Simulation summary

VAlBO4 (space group Imma), (001) facet | r2SCAN meta-GGA | surface energy: 0.88 J/m²
LuFe2CrO6 (space group R3), transition: Curie | HSE06 fit to orders | mean-field Curie temperature by the fit to orders in HSE06: 637 K | Curie-Weiss temperature by the fit to orders in HSE06: -675 K | magnon bandwidth by the fit to orders in HSE06: 89 meV | spin-wave stiffness by the fit to orders in HSE06: 574 meV Å²